Cs5F4Cl (#12), neutral F vacancy (V_F) (site 1 of 2), 30-atom cell, from the pure elements
functional: LDA
remark: doubtful: it includes the strain energy of another functional's geometry
formation energy E_f: 6.11 eV

CaLaGaSi (Amm2), neutral He interstitial, 28-atom cell, from the pure elements
functional: N12
remark: doubtful: it includes the strain energy of another functional's geometry
formation energy E_f: 0.92 eV

YIrSi (Pnma), neutral Si vacancy, 24-atom cell, from the pure elements
functional: HSE06
remark: doubtful: it includes the strain energy of another functional's geometry
formation energy E_f: 3.11 eV

LaCuGa (P31m), neutral Cu vacancy (next to 3 Ga and 6 La), 27-atom cell, from the pure elements
functional: N12
remark: doubtful: it includes the strain energy of another functional's geometry
formation energy E_f: 0.28 eV

HfRaS3 (#38), neutral O interstitial (O_i), 30-atom cell, from the pure elements
functional: HSE06
remark: doubtful: it includes the strain energy of another functional's geometry
formation energy E_f: -0.90 eV

La2Pd3InSn4 (P-4m2), neutral Pd vacancy (5-fold site), 30-atom cell, from the pure elements
functional: r2SCAN
formation energy E_f: 1.46 eV

Pd2Pt9Ti (#123), neutral Pt vacancy (V_Pt) (site 1 of 4), 24-atom cell, from the pure elements
functional: r2SCAN
formation energy E_f: 1.51 eV

AlAg3 (#15), neutral Al on the Ag site (Al_Ag) (next to 9 Ag and 3 Al), 32-atom cell, Ag-rich
functional: r2SCAN
remark: doubtful
formation energy E_f: 0.09 eV

InAgZr2 (#123), neutral O interstitial (O_i), 32-atom cell, from the pure elements
functional: MACE-MPA-0 (machine-learned potential)
formation energy E_f: -4.08 eV

CaLaCo4P4 (P4/mmm), neutral Ca vacancy, 40-atom cell, from the pure elements
functional: HSE06
remark: doubtful: it includes the strain energy of another functional's geometry
formation energy E_f: 3.67 eV

Zn3S2Te (#160), neutral O interstitial (O_i), 24-atom cell, from the pure elements
functional: r2SCAN
formation energy E_f: -0.31 eV

K2SrTa2O7 (I4/mmm), neutral O vacancy (site 3 of 3), 24-atom cell, from the pure elements
functional: LAK
remark: doubtful: it includes the strain energy of another functional's geometry
formation energy E_f: 6.79 eV

LaZnSi (P63/mmc), neutral Zn vacancy, 24-atom cell, from the pure elements
functional: r²SCAN+SOC
formation energy E_f: 1.68 eV

La3P2 (#166), neutral La vacancy (V_La) (3-fold site), 35-atom cell, P-rich
functional: r2SCAN
formation energy E_f: 0.43 eV

SrMg2Rh (R3m), neutral Rh vacancy, 32-atom cell, from the pure elements
functional: PET-OMAD-S (machine-learned potential)
formation energy E_f: 1.19 eV

SnCdO2 (#1), neutral O vacancy (V_O) (next to 3 Cd and 1 Sn), 24-atom cell, from the pure elements
functional: rev-vdW-DF2
formation energy E_f: 3.47 eV

Ta2NbN3 (P63/mmc), neutral N vacancy (next to 3 Nb and 3 Ta), 48-atom cell, from the pure elements
functional: SOGGA
remark: doubtful: it includes the strain energy of another functional's geometry
formation energy E_f: 3.73 eV

FeCa6N5 (#193), neutral F interstitial (F_i), 24-atom cell, from the pure elements
functional: PBEsol
formation energy E_f: -4.25 eV

SnGe (R3m), neutral Sn vacancy (site 4 of 7), 42-atom cell, Sn-rich
functional: PBEsol
formation energy E_f: 0.81 eV

Zn5SSe2Te2 (#8), neutral interstitial Te (Te_i), 30-atom cell, from the pure elements
functional: HSE06
remark: doubtful: it includes the strain energy of another functional's geometry
formation energy E_f: 2.84 eV

YScAg4 (Cmmm), neutral Ag vacancy (next to 5 Ag, 2 Sc and 3 Y), 36-atom cell, from the pure elements
functional: r2SCAN
formation energy E_f: 1.18 eV

Mg2LaZn4 (I4/mmm), neutral La interstitial, 28-atom cell, from the pure elements
functional: PBEsol
formation energy E_f: 4.92 eV

MoWS3Se (#44), neutral W vacancy (V_W), 24-atom cell, from the pure elements
functional: r²SCAN+D3(BJ)
formation energy E_f: 5.37 eV

Al8Cu2IrRu (#89), neutral Ir vacancy (V_Ir), 48-atom cell, from the pure elements
functional: rev-vdW-DF2
remark: doubtful: it includes the strain energy of another functional's geometry
formation energy E_f: 2.23 eV

CuCsSe4 (#19), neutral Cu vacancy (V_Cu), 48-atom cell, from the pure elements
functional: PBEsol
formation energy E_f: 1.10 eV

Rb2PdBr4Cl2 (I4/mmm), neutral Pd-on-Br antisite, 36-atom cell, from the pure elements
functional: HSE06
remark: doubtful: it includes the strain energy of another functional's geometry
formation energy E_f: 0.32 eV

CdZn5S5Se (R3), neutral O interstitial, 24-atom cell, from the pure elements
functional: MACE-MPA-0 (machine-learned potential)
formation energy E_f: -0.28 eV

Cu4PdSb (#216), neutral Sb on the Pd site (Sb_Pd), 24-atom cell, from the pure elements
functional: SevenNet-0 (machine-learned potential)
formation energy E_f: 1.09 eV

Sn4S5Te3 (#156), neutral interstitial S (S_i), 36-atom cell, from the pure elements
functional: rVV10
formation energy E_f: -0.13 eV

Zr4GeP2 (#11), neutral Zr on the Ge site (Zr_Ge), 28-atom cell, from the pure elements
functional: MS-PBEl
remark: doubtful: it includes the strain energy of another functional's geometry
formation energy E_f: 3.62 eV

Al8Sc3La (#156), neutral Al vacancy (V_Al) (next to 6 Al, 2 La and 4 Sc), 36-atom cell, from the pure elements
functional: HSE06
remark: doubtful: it includes the strain energy of another functional's geometry
formation energy E_f: 1.93 eV

NiPdFeMn (#8), neutral Pd vacancy (V_Pd), 32-atom cell, from the pure elements
functional: PBEsol
formation energy E_f: 1.24 eV